Fe5Co3 [Pn-3m] | r2SCAN | total magnetic moment per atom: 2.40 μB/atom
orthorhombic DyIrGe₂ [Immm, No. 71] | r2SCAN+rVV10 (remark: 4f moments left out) | total magnetic moment per atom: 0.00 μB/atom
perovskite RbMnF3 [Pm-3m] | r2SCAN+U | total magnetic moment per atom: 0.00 μB/atom
trigonal K₁.₅Na₀.₅SeO₄ | r2SCAN | total magnetic moment per atom: 0.00 μB/atom
LiMgAs [P4/nmm] | r2SCAN | total magnetic moment per atom: 0.00 μB/atom
Cu2V6O15 [P-1] | r2SCAN (remark: the magnetic order is undecided) | total magnetic moment per atom: 0.03 μB/atom
orthorhombic ZrTaP [Pnma, No. 62] | r2SCAN+rVV10 | total magnetic moment per atom: 0.00 μB/atom
TaAg2 [P6/mmm] | r2SCAN | total magnetic moment per atom: 0.00 μB/atom